compound; system; theory; total spin population on the B atoms [electrons]; total spin population on the Co atoms [electrons]; total spin population on the N atoms [electrons]
c-BN; cobalt substituting for boron (Co_B), charge state +1, total spin 1/2, point group approx. Cs; PBEsol on HSE06 geometries; 0.05; 0.64; 0.31